First-principles data

Crystal & Space group & Case & Method & Result & lab value \\
\hline
RbFeOsP$_{2}$ & I-4m2, no. 119 & - & r²SCAN & principal component of the electric field gradient at the osmium site 13.9 ×10²¹ V/m²; EFG asymmetry parameter η at the Os site 0.00; absolute value of eQV_zz/h at the osmium nucleus 288 MHz; highest nuclear quadrupole resonance frequency of osmium 144 MHz & - \\
La$_{2}$Ni$_{4}$AuGe$_{3}$ & P-4m2, no. 115 & - & r²SCAN & absolute value of eQV_zz/h at the gold nucleus 204 MHz; highest nuclear quadrupole resonance frequency of gold 102 MHz & - \\
PrPt & Pnma, no. 62 & - & PBE0 & ΔH$_{f}$ -1.25 eV/atom & PrPt (Cmcm): formation enthalpy -206.9 kJ/mol, or -1.072 eV/atom (298 K, high temperature calorimetry) \\
Cu$_{2}$In$_{2}$SiS$_{6}$ & Cc, no. 9 & - & r²SCAN & polaron effective mass m$_{p}$* (holes) 2.0 m_e & - \\
SrAuGe & P-6m2, no. 187 & - & r²SCAN & absolute value of eQV_zz/h at the gold nucleus 496 MHz; highest nuclear quadrupole resonance frequency of gold 248 MHz & - \\
CsLu$_{7}$S$_{11}$ & Cmce, no. 64 & on the r2SCAN+rVV10 structure & G0W0 from HSE06 & calculated VBM–CBM gap 3.68 eV & - \\
La$_{2}$Co$_{3}$IrP$_{4}$ & P-4m2, no. 115 & - & r²SCAN & absolute value of eQV_zz/h at the iridium nucleus 73.7 MHz; highest nuclear quadrupole resonance frequency of iridium 36.8 MHz & - \\
Ir$_{3}$Ge$_{7}$ & Im-3m, no. 229 & - & r²SCAN & principal component of the electric field gradient at the iridium site -4.55 ×10²¹ V/m²; EFG asymmetry parameter η at the Ir site 0.00; absolute value of eQV_zz/h at the iridium nucleus 89.8 MHz; highest nuclear quadrupole resonance frequency of iridium 44.9 MHz & - \\